First-principles data

We ran LAK on r2SCAN geometries on an In atom (neighbours O at 2.08, 2.11, 2.20, 2.24, 2.25 and 2.41 Å; nearest metal Zn at 2.99 Å; 4.59 Å from the defect) at an O vacancy (charge +1; the missing O was bonded to 2 Ga and 1 Zn; nearest metals Ga at 1.7 Å, Zn at 1.9 Å, In at 2.8 Å, Ga at 2.8 Å and In at 3.4 Å) in non-crystalline InGaZnO4 (remark: a learned potential made the glass; this form is never the stable one in HSE06) and found that its integrated s spin density within the atom's PAW sphere is 0.004 electrons, its spin-up minus spin-down p occupancy of the atom's PAW sphere is 0.002 electrons and its n_d↑ − n_d↓ in the atom's PAW sphere is 0.001 electrons. We ran HSE06 on r2SCAN geometries on an H atom (neighbours Ga at 1.66 Å (which has 4 O), Ga at 1.77 Å (4 O); nearest O at 2.62 and 2.66 Å) at an O vacancy holding one H (charge 0; as H on metal; the missing O was bonded to 3 Ga; nearest metals Ga at 1.8 Å, Ga at 1.8 Å, Ga at 2.4 Å, Ga at 3.4 Å and Ga at 3.5 Å) in amorphous In-Ga-O with In:Ga = 1:5 (remark: a learned potential made the glass; this form is never the stable one in HSE06) and found that its integrated s spin density within the atom's PAW sphere is 0.001 electrons.